Calculated properties

formula  functional  mean linear expansion coefficient α at 1300 K [ppm/K]
pabstite (BaSnSi3O9)  r²SCAN  4.5